First-principles data

At the DFT-r2SCAN level, triclinic F15 Hg8 O4 Sb3 [P1] shows a magnetic moment per atom of 0.0 Bohr magnetons per atom.

At the r2SCAN+rVV10 level, orthorhombic lithium gold sulfide LiAu3S2 [Cccm] shows a magnetic moment per atom of 0.0 Bohr magnetons per atom.

According to DFT-r2SCAN, orthorhombic sodium barium iodide NaBaI3 [Pnma] has a magnetic moment per atom of 0.0 Bohr magnetons per atom.

At the rev-vdW-DF2 level, trigonal copper indium chloride Cu3InCl6 [P31m] shows a magnetic moment per atom of 0.0 Bohr magnetons per atom.

At the DFT-r2SCAN level, orthorhombic uranyl metavanadate [Cmm2] shows a magnetic moment per atom of 0.0 Bohr magnetons per atom.

According to r2SCAN+rVV10, hexagonal potassium lithium telluride KLiTe [P63/mmc] has a magnetic moment per atom of 0.0 Bohr magnetons per atom.

At the DFT-r2SCAN level, orthorhombic Co2 Ge2 O7 Sr1 [Cmcm] shows a magnetic moment per atom of 0.0 Bohr magnetons per atom.

According to DFT-r2SCAN, trigonal As1 Ca1 H1 Zn1 [P3m1] has a magnetic moment per atom of 0.0 Bohr magnetons per atom.